Ta3B4 [Immm, No. 71] was studied in DFT-r2SCAN, where its states at the Fermi level per eV per atom of its element (Ta 5d) equals 0.46 and its states at the Fermi level per eV per atom of its element (B 2p) equals 0.070. Rb2Mg2InCl7 [I4/mmm, No. 139] was studied in r2SCAN+rVV10, where its formation energy equals -2.07 eV per atom. Within DFT-r2SCAN, Sr11Mg2Si10 [C2/m, No. 12] is found to have a bulk modulus of 44 GPa. Within DFT-r2SCAN, SrSiF6 [Fm-3m, No. 225] is found to have a bulk modulus of 58 GPa.